Simulation summary

At the r²SCAN+U level, Cu4FeGaRh4O11 (space group P3m1) (remark: the magnetic order is undecided) shows a largest atomic moment of 3.62 μB and a magnetisation of 0.00 T.